r2SCAN+rVV10 run on Th3U2Pd2Pt13 (space group P4/mmm) finished: formation energy per atom = -0.99 eV per atom
an optimally tuned hybrid (PBE-based, with a spin-orbit correction) run on rhombohedral Na3MgSbTe (space group No. 160) finished: computed optimally tuned hybrid-functional separation between the lowest direct gap and the fundamental gap = 0.00 eV